Calculated properties

PBEsol on r2SCAN geometries predicts that Au-for-Nb substitution in amorphous Ni$_{60}$Nb$_{40}$ (arithmetic mean over sites) (remark: not checked against measurements; a learned potential made the glass; only 2 sites gave a value; sites were chosen for an easy hop of the host's atom) has an E$_{bind}$ to an adjacent Nb vacancy (> 0 for attraction) of -0.11 eV and a hopping barrier to a neighbouring vacant Nb site of 0.95 eV. r2SCAN predicts that Zr-for-Nb substitution in amorphous Ni$_{60}$Nb$_{40}$ (arithmetic mean over sites) (remark: not checked against measurements; a learned potential made the glass; only 2 sites gave a value; sites were chosen for an easy hop of the host's atom) has an E$_{bind}$ to an adjacent Nb vacancy (> 0 for attraction) of 0.17 eV and a hopping barrier to a neighbouring vacant Nb site of 0.32 eV. PBEsol on r2SCAN geometries gives Pt-for-Nb substitution in amorphous NbN (arithmetic mean over sites) (remark: not checked against measurements; a learned potential made the glass; some hops don't start from their lowest state; some hops differ from the host atom's; sites were chosen for an easy hop of the host's atom) an E$_{bind}$ to an adjacent Nb vacancy (> 0 for attraction) of -0.18 eV and an activation energy of the vacancy hop relative to that of Nb itself (difference in barriers minus vacancy binding) of -1.20 eV.